First-principles data

compound, system, method, remark, upper-limit estimate of log10(k∞ / s⁻¹) at T = 200 °C, upper-limit estimate of log10(k∞ / s⁻¹) at T = 300 °C, upper-limit estimate of log10(k∞ / s⁻¹) at T = 400 °C
the gas-phase reaction BCl2(Me-amd) → BCl2 + Me-amd, "Me-amd: N,N'-dimethylacetamidinato", a collision-limit estimate on ωB97M-V//PBE0-D3(BJ), not checked against measurements, -38.3, -28.2, -21.0
gas-phase reaction Zr(OMe)4(NHMe2) → Zr(OMe)4 + HNMe2, -, a collision-limit estimate on PBE0-D3(BJ), not checked against measurements, 10.5, 11.7, 12.5
gas-phase reaction BCl3 → BCl2 + Cl, -, a collision-limit estimate on r²SCAN-D4//PBE0-D3(BJ), not checked against measurements, -35.6, -26.4, -19.9
gas-phase reaction Pt(acnac)2 → Pt(acnac) + acnac, acnac: 4-methylamino-3-penten-2-onato, a collision-limit estimate on r²SCAN-D4//PBE0-D3(BJ), not checked against measurements, -29.0, -20.0, -13.7